Simulation summary

We ran DD-r2SCAN on the complex formed by a missing N atom and Ca at the Al position in AlN (spin-polarized, total moment 0 μB at charge state 0 and 1 μB at charge state -1) and found that its (0/-) CTL above the VBM is 5.11 eV and its (0/-) CTL below the CBM is 1.53 eV.
When the reaction Zn(C2H5)2(g) + NH2* → NH(ZnC2H5)* + C2H6(g) (exchange with a surface group; the two bonds swap partners) at a surface Ga atom on H/GaN(0001), with the reaction site excluded from the H coverage (fractional H surface coverage 0.75, Ga-H at a neighbouring site, slab supercell with 1.05 nm² surface area per side) is calculated with HSE06-D3(BJ)//r2SCAN+rVV10 (remark: not checked against measurements; the surface rearranged as it relaxed), the pre-reaction adsorption energy, negative when bound is -0.87 eV, the energy change on going from the separated reactants to the separated products is -0.76 eV, the energy of reaction from isolated reactants to adsorbed products, before any product desorbs is -1.31 eV and the E_des (product) is 0.55 eV.
When a C atom (bonded to O and 2 C; one of 3 alike) of intact adsorbed Ir(acac)3 on bare Ir(111) (coverage 0.63 per nm²) is calculated with RPBE ΔSCF on r2SCAN+rVV10 geometries (remark: not checked against measurements; a charge-transfer final state, so the main line may lie higher), the core-level C 1s binding-energy shift (relative to C bonded to O and 2 C in gaseous Ir(acac)3, after adding the adsorbate-free surface's work function) is 0.05 eV.
We ran harmonic transition-state theory on optB88-vdW//rev-vdW-DF2 on the reaction AlH(CH3)2* → AlH(CH3)* + CH3* on Al/Ir-terminated IrAl(110) precovered with 7.8 CH3 per nm² (1.02 nm² cell) (remark: the same calculation in rev-vdW-DF2 missed its lab check on clean surfaces' barriers; the surface itself rearranges; the layer rearranges into a higher form than its reference, and a lower one may exist; the saddle has no imaginary mode on a rigid slab) and found that its log10 of the site-normalized backward rate constant in s⁻¹ at unit coverages, 300 °C is 3.6.